DFT results

rhombohedral KRaY(BO3)2 (R3m, #160) by HSE06 → theoretical band gap E_g 5.6 eV
Mn3O5F (Pmn21) by r2SCAN+U → cell volume per atom 10 A^3/atom
monoclinic Rb2PaSnTe4 (P2/m, #10) by r2SCAN+rVV10 → Bader volume averaged over Rb sites 30.2 Å3, Bader volume averaged over Pa sites 23.9 Å3, Bader volume averaged over Sn sites 26.1 Å3, Bader volume averaged over Te sites 48.9 Å3
K3MnCl6 (P21/c) by HSE06 → magnitude of the largest Mn magnetic moment within atomic spheres 3.75 μB
MgGaAlTe2Se2 (P1) by r2SCAN+rVV10 → m*_DOS (electrons) 0.44 mₑ, N_c at 300 K 7.2e+18 cm⁻³, energy distance from the lowest conduction band to the next 0.59 eV, valence-band hole effective mass 1.0 mₑ, hole DOS mass m_dh 2.3 mₑ, effective density of states in the valence band at 300 K 9e+19 cm⁻³
MgHfCo2 (P4/mmm) by r2SCAN → abs(m_spin) on Co (SOC) 1.25 μB
ScPdAuAl (F-43m) by r2SCAN → reflectivity for light of wavelength 450 nm 30 %, reflectivity for light of wavelength 550 nm 45 %, reflectivity for light of wavelength 633 nm 68 %, reflectivity for light of wavelength 650 nm 72 %
monoclinic BaAg2SnSe2S2 (C2, #5) by r2SCAN+rVV10 → Sn 5p orbital occupancy per atom 2.0, Se 4p orbital occupancy per atom 4.8, occupied Se 4p band centre relative to the VBM -3.34 eV, S 3p orbital occupancy per atom 4.9, occupied S 3p band centre relative to the VBM -3.66 eV
monoclinic Rb3Ho2TmO6 (C2/m, #12) by r2SCAN → m_h* along a 1.9 mₑ, hole effective mass along the b axis 2.0 mₑ, hole effective mass perpendicular to the ab plane 3.5 mₑ
orthorhombic TlZnRuF6 (Imma, #74) by r2SCAN → m_e* along a 34 mₑ
trigonal SrInSnH (P3m1, #156) by r2SCAN+rVV10 → m*_DOS (electrons) 1.2 mₑ, N_c at 300 K 3.3e+19 cm⁻³, energy distance from the lowest conduction band to the next 0.72 eV, valence-band hole effective mass 0.18 mₑ, hole DOS mass m_dh 0.34 mₑ, effective density of states in the valence band at 300 K 4.9e+18 cm⁻³
orthorhombic Ta3MoCo2 (Fmm2, #42) by r2SCAN → average Bader charge of Ta 0.77 e, average Bader charge of Mo 0.02 e, average Bader charge of Co -1.17 e
tetragonal YGeS (I4/mmm, #139) by r2SCAN → elastic constant C11 186 GPa, elastic constant C12 52.0 GPa, elastic constant C13 38.2 GPa, elastic constant C33 152 GPa, elastic constant C44 38.8 GPa, elastic constant C66 85.9 GPa
KPdPaTe3 (Cmcm) by r2SCAN+rVV10 → m*_DOS (electrons) 21 mₑ, N_c at 300 K 2.5e+21 cm⁻³, energy distance from the lowest conduction band to the next 0.00 eV, valence-band hole effective mass 1.4 mₑ, hole DOS mass m_dh 3.1 mₑ, effective density of states in the valence band at 300 K 1.3e+20 cm⁻³
trigonal LiMgInCl6 (P-31c, #163) by HSE06 → theoretical smallest direct band-gap energy E_g,dir 5.02 eV, theoretical band gap including spin-orbit coupling 5.01 eV
hexagonal Ba3Fe3Se7 (P6_3mc, #186) by r2SCAN+rVV10 → B/G ratio 3.40, v_l 2.90 km s⁻¹, shear wave velocity 1.33 km s⁻¹, Debye sound velocity v_D 1.50 km s⁻¹, Θ_D 146 K, minimal lattice thermal conductivity (k_min) 0.33 W/(m·K)